Formula, Space group, Method, Band gap Eg including spin-orbit coupling (r2SCAN) [eV]
Ca4SbTe2I, "I4/mmm, No. 139", r2SCAN + SOC, 1.26